Compound, Functional, d(Zr–N) at the transition state for the bond being cleaved [Å], "Imaginary frequency of the transition state (magnitude, rigid slab) [cm⁻¹]", net Bader charge of the adsorbate at the transition state [e], "ZPE correction to Ea,fwd [eV]"
reaction Zr(CH3NCH2)(N(CH3)2)3* → Zr(N(CH3)2)3* + CH3NCH2* on Si-terminated ZrSi2(021) (axes c < a < b), rev-vdW-DF2, 2.71, 130, -0.75, -0.04